Simulation summary

| compound | system | theory | remark | result |
|---|---|---|---|---|
| bare W2N(001) isostructural with tetragonal β-Mo2N | reaction MoCl5 → MoCl4* + Cl*, slab cell with a surface area of 1.46 nm² | RPBE//r2SCAN+rVV10 | not checked against measurements; its electronic state is in doubt; the slab has a lower form | reaction energy (from the separated reactants to the adsorbed products, with the surface annealed) -4.68 eV |
| W (110), bare | MoF6 adsorbed on a full inhibitor layer of butanethiol (bound by BuSH → C4H9S* + ½ H2; 6.1 per nm²), less one molecule per cell,, 1.48 nm² supercell, gas pressure 10 Pa | transition-state theory on optB88-vdW//r2SCAN+rVV10 | not checked against measurements; the inhibitors move aside, over an unknown barrier; the reference layer relaxed to a lower form; with estimated vibrations | log10 of the equilibrium fractional coverage by the intact molecule, ignoring reactions (400 °C) 0.0 |
| TiN(100) (clean surface) | reaction MoOCl4 → MoOCl3* + Cl* at a full inhibitor layer of butanethiol (bound by BuSH → C4H9S* + ½ H2; 5.6 per nm²), less one molecule per cell,, 1.78 nm² supercell, gas pressure 10 Pa | transition-state theory on rev-vdW-DF2//r2SCAN+rVV10 | not checked against measurements; from a constrained structure, not a true saddle; the adsorbed precursor is ionized, so this holds only at about one per cell; the inhibitors move aside, over an unknown barrier; the reference layer relaxed to a lower form; the top may be a constrained point on the way into the layer; with estimated vibrations | log10 of the rate constant of the reaction from the adsorbed state in s⁻¹ (400 °C) 8.5 |
| Ru (0001), bare | bis(ethylcyclopentadienyl)ruthenium adsorbed on a full inhibitor layer of (3-aminopropyl)triethoxysilane (bound by APTES → SiC9H22NO3* + ½ H2; 1.3 per nm²), less one molecule per cell,, slab cell with a surface area of 1.57 nm² | r2SCAN+rVV10 | - | shortest distance from the molecule's C to the surface's Ru 2.17 Å; shortest distance from the molecule's Ru to the surface's Ru 2.48 Å; height of the precursor's Ru above the undisturbed layer's top heavy atom -4.2 Å; net Bader charge of the adsorbed molecule -0.65 e |
| Cu (111), bare | dicobalt hexacarbonyl tert-butylacetylene adsorbed on a full inhibitor layer of aniline (bound by aniline → C6H6N* + ½ H2; 5.4 per nm²), slab cell with a surface area of 1.48 nm² | r2SCAN+rVV10 | not checked against measurements | molecular adsorption energy (negative if bound) -0.67 eV |
| amorphous WO3 with 4.1 × 10¹⁴ OH/cm² (model of W native oxide) | tricarbonyl(trimethylenemethane)ruthenium adsorbed on a full inhibitor layer of 3-hexyne (bound by hexyne + H* → C6H11*; 2.7 per nm²), less one molecule per cell,, slab cell with a surface area of 1.46 nm² | transition-state theory on rev-vdW-DF2//r2SCAN+rVV10 | not checked against measurements; one patch of a glass that a learned potential made; with estimated vibrations | Arrhenius activation energy of molecular desorption (250 °C) 0.48 eV; log10 of the rate constant of molecular desorption in s⁻¹ (150 °C) 11.8; log10 of the rate constant of molecular desorption in s⁻¹ (250 °C) 13.0 |
| Mo (110), bare | reaction C3H10NSi* → CH3* + C2H7NSi* at a full inhibitor layer of hexamethyldisilazane (bound by SiMe3(NHSiMe3) → SiC3H10N* + SiC3H9*; 1.3 per nm²), slab cell with a surface area of 1.54 nm² | transition-state theory on optB88-vdW//r2SCAN+rVV10 | r2SCAN+rVV10 missed its lab check on layers' densities and losses; with estimated vibrations | Arrhenius activation energy of the forward reaction (250 °C) 0.97 eV; log10 of the rate constant of the forward reaction in s⁻¹ (250 °C) 3.1; log10 of the forward rate per site in s⁻¹, ignoring the reverse reaction (250 °C) 3.1 |
| wurtzite CoO(0001) with 5.7 bridging OH per nm² (a model of cobalt's native oxide), carrying the product of Ru(tmm)(CO)3 → C7H5O3Ru* + H* (by C-H scission, and then H2O leaves to the gas, taking the surface's OH with it) | H2 adsorbed, 1.40 nm² cell, gas at 10 Pa | transition-state theory on rev-vdW-DF2//r2SCAN+rVV10 | not checked against measurements; the precursor's own reaction is doubtful; this method nearly closes the oxide's gap | log10 of the equilibrium fractional coverage by the intact molecule, ignoring reactions (250 °C) -9.0 |
| amorphous Si3N4 with 4.3 NH2 and 4.3 NH per nm², carrying the product of N-H* + MoO2(acac)2 → N-MoO2(acac)* + Hacac | reaction MoO2(acac)* + H2 → MoHO(OH)(acac)*, 2.33 nm² cell, gas at 10 Pa | transition-state theory on ωB97M-V//r2SCAN+rVV10 | not checked against measurements; its edge-sharing tetrahedra may be unusually reactive; one patch of a glass that a learned potential made; the precursor's own reaction is doubtful; the reference surface relaxed to a lower form; the slab has a lower form; with estimated vibrations | log10 of the rate constant of the reaction from the adsorbed state in s⁻¹ (250 °C) -5.7 |
| α-cristobalite SiO2(101) surface with 4.9 Cl atoms per nm² | bis(ethylbenzene)molybdenum adsorbed, slab cell with a surface area of 1.63 nm² | r2SCAN+rVV10 | - | shortest distance from the molecule's H to the surface's Cl 2.79 Å; net Bader charge of the adsorbed molecule 0.02 e |
| dimerized Si(100)-(2×1) slab bearing one NH2 per dimer along one side of the row and one H per dimer along the other | reaction Si-H* + Hf(MeCp)2Me(OMe) → Si-Hf(MeCp)2(OMe)* + CH4 (Hf(MeCp)2Me(OMe) = methoxo(methyl)bis(methylcyclopentadienyl)hafnium), slab cell with a surface area of 1.18 nm² | r2SCAN+rVV10 | not checked against measurements; the gaseous product is hardly bound there | reaction energy (from the separated reactants to the adsorbed products) -0.21 eV |
| hydroxyl-covered hexagonal La2O3(0001) (OH coverage 10.0 nm⁻²) | tricarbonyl(2,3-dimethylbutadiene)ruthenium adsorbed, slab cell with a surface area of 1.20 nm² | r2SCAN+rVV10 | the slab has a lower form; the surface has many forms, and lower ones may exist | change in the cell's dipole moment on adsorption (positive if its positive end points outward) -0.21 e Å; zero-point correction to the adsorption energy 0.02 eV; harmonic entropy of adsorption (250 °C, 1 bar) -192 J/(mol K) |